{"formula": "TaNbCN", "sg": "Pmm2, No. 25", "case": "constrained to the TaWCN lattice", "xc": "r2SCAN", "resistivity at 300 K [μΩ cm]": 21}
{"formula": "AgNaCdSiS4", "sg": "I-4, No. 82", "xc": "PBEsol", "formation energy [eV/atom]": -0.7}
{"formula": "Ruddlesden–Popper Sr3Ti2O7", "xc": "r2SCAN", "lattice constant a [Å]": 3.902, "lattice constant c [Å]": 20.34, "density [g/cm³]": 5.045, "mean distance to the nearest neighbour [Å]": 2.111, "shortest distance from Ti to its first shell of neighbours [Å]": 1.951, "longest distance from Ti to its first shell of neighbours [Å]": 1.985, "observed": "a = 3.9 Å (Ruddlesden-Popper n=2)"}
{"formula": "Mo5WH6", "sg": "P-62m, No. 189", "xc": "MACE-MPA-0 (machine-learned potential)", "shear modulus (Hill average) [GPa]": 117.8, "Young's modulus (Hill average) [GPa]": 313.8, "highest zone-centre vibration of the computed cell [cm⁻¹]": 1094, "energy of mixing from WH and MoH in the P63/mmc structure [meV/atom]": 5.359, "Poisson's ratio (Hill average)": 0.332, "longitudinal speed of sound in a polycrystal [km/s]": 6.645}